Q: What does PBEsol ΔSCF on r2SCAN+rVV10 geometries give for a surface Mo atom (bonded to 10 Mo, and to O and Cl of the adsorbate; 0.2 Å above the adsorbate-free surface's top heavy atom) beside intact adsorbed MoO2Cl2 on bare Mo(110) (coverage 0.89 per nm²) (remark: its lab check passed, but had no case like this; partly dissociated, with a bond stretched by over 18%; at best metastable, as a reacted form is lower)?
A: The Mo 3d5/2 core-electron binding energy (CEBE) from EF on a scale anchored to one measured line is 228.07 eV and the Mo 3d5/2 CLS relative to the substrate component is 0.18 eV.